First-principles data

Compound & System & Theory & Remark & Energy of the molecule beside the bond before it reacts (relative to the free gas and the empty glass) [eV] \\
\hline
porous carbon-doped oxide (SiCOH) with a methyl-to-silicon ratio of 2:3 (Si$_{27}$C$_{18}$O$_{45}$H$_{54}$ supercell) & reaction Si-O + HBr → Si-Br + H-O of one molecule with one Si-O bond, at one 1.63 Å bond in a bridge with Si–O–Si angle 151°, chosen for an energetically low product, nearest neighbours 3 O and 1 C for the attacked Si and 2 Si for the leaving O & rev-vdW-DF2 on r2SCAN+rVV10 geometries & not checked against measurements; the glass is a bond-switching model & -0.33 \\